1. wurtzite AlN doped with 25% Er on the cation sites, fully relaxed, single Al36Er12N48 SQS: hybrid DFT (HSE06) longitudinal sound speed along c at open circuit 7.48 km/s
2. reaction Ir(EtCp)(chd)* + O* → Ir(cyclo[C(CHCH3)CHCHCHCH])(chd)* + OH* on Ir(211), chd: 1,3-cyclohexadiene: harmonic transition-state theory on rev-vdW-DF2 (remark: this method missed its lab check on barriers) log10 of the forward rate constant in s⁻¹ (200 °C, per site at unit coverages) -6.3, log10 of the forward rate constant in s⁻¹ (300 °C, per site at unit coverages) -3.0, log10 of the forward rate constant in s⁻¹ (400 °C, per site at unit coverages) -0.6, log10 of the backward rate constant in s⁻¹ (300 °C, per site at unit coverages) -10.9
3. dissociative (e,2e) reaction of gas-phase AlCl2(NSi2H6) leading to neutral AlCl(NSi2H6) and the Cl⁺ ion: PBE0-D3(BJ)//ωB97X-D3(BJ) (remark: not checked against measurements) thermochemical threshold energy at 0 K 17.89 eV
4. the first intermediate in the aqueous cleavage of the Ge-O bond of Ge(OH)3-OGe(OH)3 (a cluster model of GeO2) by water, 3 further explicit waters, in pure water, associative path; at this point: adduct: ωB97M-V/SMD//B3LYP-D4 Ge-O Wiberg bond order (bond to the leaving group) 0.70, intrinsic atomic orbital charge on the central Ge 1.74 e, intrinsic atomic orbital charge on the leaving O -0.94 e
5. β-Si3N4, Rh_i, M_tot = 1 μ_B at q = -2, M_tot = 0 μ_B at q = -3: DD-r2SCAN (remark: one charge is never the lowest (negative U); the same atoms are lower as another defect) transition level above valence band (-2/-3) 5.05 eV, transition level below conduction band (-2/-3) 1.90 eV
6. clean Co(0001) surface, band of the symmetric C-H stretch of CH2 bonded to C and S (one mode per cell) at the reacting site after the step EtSH → SEt* + H* (EtSH dissociates at a bond to H), 0.8 nm² supercell: rev-vdW-DF2 (remark: not checked against measurements; the product may have lower forms) infrared intensity (per cell, field normal to the surface) 1.4 km/mol
7. Al on the Sc site at the coincidence interface between Al3Sc(111) and O-terminated α-quartz SiO2(0001), interface area per antisite atom 0.87 nm², commensurate at 3:4 surface cells, 30° twist, SiO2 strains 1.7% / 1.7%: DFT (r2SCAN) (remark: not checked against measurements; an idealized interface, with no sites tried inside the SiO2; the partner has distorted; a lower structure may exist; the antisite atom relaxes over 1 Å off that site) segregation energy from a substitutional site in bulk Al3Sc (negative if bound) (most stable site) -1.11 eV
8. gas-phase dissociative ionization e⁻ + TiCl4(PMe3) → TiCl3(PMe3)⁺ + Cl + 2 e⁻: r2SCAN-D4//ωB97X-D3(BJ) (remark: not checked against measurements) thermochemical threshold energy at 0 K 10.14 eV
9. gaseous Se(SiH3)Cl: PBE0-D3(BJ) dipole moment 1.73 D, HOMO energy -7.01 eV, calculated HOMO-LUMO gap 4.57 eV, zero-point energy 69.8 kJ/mol, standard entropy at 298 K 321 J/(mol K), harmonic wavenumber of the strongest infrared band 882 cm-1
10. hydroxylated anatase TiO2(001), with 4.7 terminal OH per nm², surface O atom (bonded to Ti, and to Ti of the adsorbate; 0.3 Å below the adsorbate-free surface's top heavy atom) beside the adsorbed product of the step O-Ti(OiPr)3* + O3 → O-Ti(OiPr)2(OCMe2-OOOH)* (earlier: Ti(OiPr)4 binds at O-H and loses OiPr as iPrOH), coverage 0.78 per nm²: HSE06 ΔSCF on r2SCAN+rVV10 geometries (remark: its lab check passed, but had no case like this; the real surface's full reconstruction is left out; the product may have lower forms) core-level O 1s binding energy (from the vacuum level of the adsorbate-free surface, calibrated to one measured line) 535.46 eV, core-level O 1s binding-energy shift (relative to the substrate's own line) -0.30 eV
11. reaction Ru(tmm)(CO)* → Ru(tmm)* + CO* on Ru(0001), tmm: trimethylenemethane: rev-vdW-DF2 (remark: this method missed its lab check) activation barrier from the adsorbed reactant 0.48 eV
12. beta-Ga2O3 (C2/m), Sb migration by the interstitial mechanism, path: the lowest for long-range travel along one line, charge +3: hybrid DFT (HSE06) (remark: not checked against measurements) migration barrier 0.83 eV